Computed values

tin–thallium neutral-atom pair in isolation, most stable electronic state found, E = 0 for the dissociated atoms / scalar-relativistic MP2 (remark: not checked against measurements) / E_int at R = 0.9 Å 546.3 eV / E_int at R = 1 Å 348.8 eV / E_int at R = 1.1 Å 224.6 eV
an isolated pair of neutral Hf and Bi atoms, lowest electronic state found, relative to the separate atoms / scalar-relativistic LDA (remark: not checked against measurements) / E_int at R = 1 Å 342.4 eV / E_int at R = 1.1 Å 220.2 eV
nitrogen–aluminum neutral-atom pair in isolation, most stable electronic state found, E = 0 for the dissociated atoms / scalar-relativistic MP2 (remark: not checked against measurements) / E_int at R = 1.3 Å 2.653 eV / E_int at R = 1.4 Å 0.344 eV / E_int at R = 1.5 Å -0.728 eV
silicon–ruthenium neutral-atom pair in isolation, most stable electronic state found, E = 0 for the dissociated atoms / scalar-relativistic LDA (remark: not checked against measurements) / E_int at R = 1.1 Å 55.75 eV / E_int at R = 1.2 Å 32.36 eV / E_int at R = 1.3 Å 18.00 eV / E_int at R = 1.4 Å 9.023 eV / E_int at R = 1.5 Å 3.271 eV / E_int at R = 1.6 Å -0.554 eV
an isolated pair of neutral B and In atoms, lowest electronic state found, relative to the separate atoms / scalar-relativistic CCSD(T) (remark: not checked against measurements) / E_int at R = 0.125 Å 11137.9 eV / E_int at R = 0.15 Å 8113.4 eV / E_int at R = 0.2 Å 4798.4 eV / E_int at R = 0.25 Å 3027.6 eV / E_int at R = 0.3 Å 1989.0 eV / E_int at R = 0.35 Å 1361.8 eV
bromine–bismuth neutral-atom pair in isolation, most stable electronic state found, E = 0 for the dissociated atoms / scalar-relativistic MP2 (remark: not checked against measurements; lacks spin-orbit coupling, which matters here) / E_int at R = 1.8 Å 8.260 eV / E_int at R = 2 Å 1.708 eV / E_int at R = 2.2 Å -1.200 eV / E_int at R = 2.4 Å -2.295 eV
iron–strontium neutral-atom pair in isolation, most stable electronic state found, E = 0 for the dissociated atoms / scalar-relativistic PBE0 (remark: not checked against measurements) / E_int at R = 2 Å 1.548 eV / E_int at R = 2.2 Å 0.745 eV / E_int at R = 2.4 Å 0.061 eV
scandium–rhodium neutral-atom pair in isolation, most stable electronic state found, E = 0 for the dissociated atoms / scalar-relativistic MP2 (remark: not checked against measurements) / E_int at R = 0.7 Å 528.8 eV / E_int at R = 0.8 Å 299.0 eV / E_int at R = 0.9 Å 173.0 eV / E_int at R = 1 Å 101.7 eV / E_int at R = 1.1 Å 59.29 eV / E_int at R = 1.2 Å 32.96 eV
an isolated pair of neutral K and Hg atoms, lowest electronic state found, relative to the separate atoms / scalar-relativistic CCSD(T) (remark: not checked against measurements) / E_int at R = 0.4 Å 4079.1 eV / E_int at R = 0.45 Å 2892.2 eV / E_int at R = 0.6 Å 1194.3 eV / E_int at R = 0.7 Å 703.3 eV / E_int at R = 0.8 Å 422.7 eV / E_int at R = 0.9 Å 263.3 eV
an isolated pair of neutral B and Al atoms, lowest electronic state found, relative to the separate atoms / scalar-relativistic Hartree-Fock (remark: not checked against measurements) / E_int at R = 0.3 Å 751.0 eV / E_int at R = 0.35 Å 535.9 eV / E_int at R = 0.4 Å 387.4 eV / E_int at R = 0.45 Å 284.1 eV / E_int at R = 0.5 Å 211.6 eV / E_int at R = 0.6 Å 123.6 eV
isolated neutral Xe–Xe atom pair, most stable electronic state found, E = 0 for the dissociated atoms / scalar-relativistic CCSD(T) (remark: the same calculation in r2SCAN missed its lab check on noble gases' repulsion below 80 eV) / E_int at R = 0.8 Å 835.1 eV / E_int at R = 0.9 Å 543.9 eV / E_int at R = 1 Å 362.3 eV / E_int at R = 1.1 Å 249.5 eV / E_int at R = 1.2 Å 176.9 eV / E_int at R = 1.3 Å 128.3 eV
iron–thallium neutral-atom pair in isolation, most stable electronic state found, E = 0 for the dissociated atoms / scalar-relativistic r2SCAN (remark: not checked against measurements; lacks spin-orbit coupling, which matters here) / E_int at R = 1 Å 181.7 eV / E_int at R = 1.1 Å 117.9 eV / E_int at R = 1.2 Å 77.77 eV / E_int at R = 1.3 Å 51.65 eV / E_int at R = 1.4 Å 33.80 eV / E_int at R = 1.5 Å 21.78 eV